First-principles data

When the Mössbauer signal from 99Ru nuclei in Mg2Ru5GeB2 (space group P4/mbm) is calculated with r2SCAN, the ⟨δ⟩ relative to Ru metal is -0.34 mm/s.